Calculated properties

Q: What does transition-state theory on optB88-vdW//r2SCAN+rVV10 (no better than guessing on published processes) give for the initial uptake of Hf(NO3)4 after the inhibitor bis(dimethylamino)dimethylsilane (100 Pa; a full layer wherever it stays) on clean W(110) surface versus an a-SiO₂ surface with 4.1 OH groups per nm² (precursor supplied at 10 Pa) (remark: r2SCAN+rVV10 missed its lab check on sticking probabilities; first steps on ideal surfaces, not a film's selectivity; one patch of a glass that a learned potential made; the slab has a lower form; this approach missed its lab check on selectivity; uptake on SiO2 is rough; uptake on W(110) may be too high)?
A: The log10 of the uptake rate ratio of W(110) to SiO₂ at 150 °C is 8.1, the log10 of the uptake rate ratio of W(110) to SiO₂ at 250 °C is 7.6 and the log10 of the uptake rate ratio of W(110) to SiO₂ at 350 °C is 7.3.